Simulation summary

Formula	System	Theory	Remark	Work function [eV]
BiNbSe$_4$	sheet, +0.75% uniaxial strain in its plane, at right angles to a shortest lattice vector	LDA	-	5.77
VSSe	sheet, on the lattice of MoSSe	GGA-PBEsol	doubtful	5.48
HfSnS$_2$Se$_2$	sheet, on the lattice of HfTiS2Se2	GGA-PBEsol	doubtful	5.35
Mo$_2$Ta$_2$Se$_3$Te$_5$	sheet	r²SCAN	doubtful	4.85
TiSeTe	sheet, on the lattice of MoSeTe	GGA-PBE	doubtful	4.78
VSn$_2$S$_6$	sheet, -1% biaxial strain in its plane	LDA	-	6.07
TaWTe$_4$	sheet	WC	-	4.98
carbon	sheet	GGA-PBE	-	4.25
titanium(IV) selenide	sheet, -1% biaxial strain in its plane	GGA-PBE	-	5.31
ReWS$_2$Se$_2$	sheet, on the lattice of NbWS2Se2	GGA-PBEsol	doubtful	4.46
NbW3S8	sheet	r²SCAN	-	5.89
Zr$_2$P$_2$ClBr	sheet, -1% biaxial strain in its plane	r²SCAN	doubtful	3.95